Q: What does PET-MAD-S 1.6 (machine-learned potential) give for trigonal CaYAg2Sn2 [#164]?
A: The bulk modulus B is 53 GPa.

Task: estimate the HSE06 result for AuNi2InSb [P3m1].
Answer: lowest zone-center optical phonon frequency (negative if imaginary) 69.53 cm^-1

Task: estimate the PBEsol+SOC result for cubic UCo4Sn [#216] (+1.5% uniaxial strain along [111], other dimensions held).
Answer: density of electronic states g(E) within roughly 0.2 eV on either side of the Fermi level 1.261 states/eV per atom, E_strained − E_unstrained 2.892 meV atom⁻¹ and uniaxial stress (+ tensile, − compressive) 4.369 GPa

Task: estimate the rVV10 result for monoclinic C10H10Fe [#14] (at 1 GPa) (remark: doubtful).
Answer: effective mass of electrons 4.54 mₑ

Q: What does SevenNet-l3i5 (machine-learned potential) give for stannite Cu2CdSnSe4 (-3% uniaxial strain along [100], other dimensions held)?
A: The E_strained − E_unstrained is 5.011 meV atom⁻¹ and the uniaxial stress (+ tensile, − compressive) is -2.128 GPa.

Task: estimate the r2SCAN+rVV10 result for trigonal LiYbMn2P2 [#164] (remark: not the ground state; doubtful).
Answer: E_form -0.65 eV per atom

Task: estimate the r2SCAN+D3(BJ) result for triclinic ZnAs2F12 [#2].
Answer: lattice constant a 4.822 Å, unit-cell edge length b 5.207 Å, cell length c 8.336 Å, ρ_calc 4.159 g/cc, average distance from each atom to its closest neighbor 1.764 Å and minimum distance from F to its nearest neighbors 1.692 Å

Q: What does LDA give for monoclinic Mg2Cd2HgTe5 [#8] (+1% biaxial strain in the (001) plane)?
A: The effective mass of electrons is 0.08 mₑ.

Q: What does PBEsol give for orthorhombic Y3ZrAs4 [#65]?
A: The V/N is 22.5 Å^3/atom.

Task: estimate the r2SCAN result for CdZn7S6Se2 [P3m1].
Answer: effective mass of electrons 0.19 mₑ

Q: What does LDA give for monoclinic FeTi2Si2 [#12] (-1% biaxial strain in the (001) plane)?
A: The V/N is 13.2 Å^3/atom.

Task: estimate the PBEsol result for tetragonal FePt3 [#139] (-0.75% biaxial strain in the (001) plane).
Answer: calculated VBM–CBM gap 0.00 eV

Task: estimate the rev-vdW-DF2 result for monoclinic TeAsCl [#12] (remark: doubtful: the gap is so narrow that the bands may be crossed or inverted).
Answer: calculated Eg^dir 0.913 eV

Q: What does HSE03 give for monoclinic Sr2GeS3 [#15]?
A: The calculated Eg^dir is 3.043 eV and the median energy of optical transitions is 5.428 eV.

Task: estimate the HSE06+D3(BJ) result for triclinic C2H6N10S2 [#2] (at 3 GPa).
Answer: V/N 9.4 Å^3/atom

Task: estimate the PET-MAD-S 1.6 (machine-learned potential) result for trigonal SnGe2SSe2 [#156] (remark: doubtful: it relaxed to a cell whose proportions differ from the given one's by over 8%).
Answer: bulk modulus B 27 GPa

Q: What does M06-SX give for Mg2ScPd3 [P4/mmm]?
A: The density of electronic states g(E) within roughly 0.2 eV on either side of the Fermi level is 0.291 states/eV per atom.

When ZnS (zinc-blende, F-43m) is measured, the band gap is 3.67 eV (298 K, direct, optical absorption).
Q: What does HSE06 give for 9R-ZnS?
A: The calculated VBM–CBM gap is 3.33 eV.

Q: What does HSE06 give for trigonal In3AlSb2As2 [#156]?
A: The calculated Eg^dir is 0.180 eV.

Task: estimate the PET-OMAD-S (machine-learned potential) result for rhombohedral Ir2CuAl4 [#166] (+1% biaxial strain in the (0001) plane).
Answer: V/N 14.7 Å^3/atom

Task: estimate the PBEsol result for tetragonal Mn2GeAl [#123] (remark: without LO-TO splitting).
Answer: highest-frequency Γ mode without LO–TO splitting 313 cm^-1

Task: estimate the OFR2 result for rhombohedral V3Re4 [#148].
Answer: calculated VBM–CBM gap 0.00 eV

Q: What does SG4 give for hexagonal FeSn8 [#189]?
A: The calculated VBM–CBM gap is 0.00 eV.

Experiment gives unstrained CdF2 (Fm-3m) an electron mass of 0.4 m_e.
Task: estimate the r2SCAN result for CdF2 [Pnma] (+1% biaxial strain in the (010) plane).
Answer: effective mass of electrons 0.36 mₑ

Task: estimate the LDA (VWN) result for tetragonal IrMn [#123] (+1% biaxial strain in the (001) plane).
Answer: magnetization M 0.00 μ_B/atom

Q: What does PBEsol give for tetragonal W4Ni [#87]?
A: The E_form is 0.21 eV per atom.

Task: estimate the SevenNet-0 (machine-learned potential) result for monoclinic Cs2KInF4 [#8].
Answer: E_form -2.42 eV per atom

Task: estimate the PBEsol result for monoclinic Pd2Pt2Ni7 [#12] (on the lattice of Co2Pt2Ni7).
Answer: average distance from each atom to its closest neighbor 2.472 Å and mean distance between the palladium site and the 12 closest atoms 2.532 Å

Task: estimate the HSEsol result for monoclinic Ni3Pd2CuSn2 [#6].
Answer: density of electronic states g(E) within roughly 0.2 eV on either side of the Fermi level 0.370 states/eV per atom

Task: estimate the PET-OMAD-S (machine-learned potential) result for tetragonal Sr4Ir4Ga2SnGe [#107].
Answer: isotropic shear modulus μ (Hill approximation) 36.42 GPa, Young's modulus E in the Hill approximation 88.25 GPa, elastic stiffness coefficient c11 145.1 GPa, elastic stiffness coefficient c12 19.51 GPa, elastic stiffness coefficient c13 28.03 GPa and elastic stiffness coefficient c33 56.34 GPa

Task: estimate the r2SCAN result for orthorhombic FePt5 [#65] (spins alternating (110) planes).
Answer: density of electronic states g(E) within roughly 0.4 eV on either side of the Fermi level 0.857 states/eV per atom and highest spin moment of any atom 3.518 μ_B

Q: What does DD-RSH-CAM give for tetragonal Pb2ZrTiO6 [#123]?
A: The calculated Eg^dir is 3.436 eV and the median energy of optical transitions is 7.730 eV.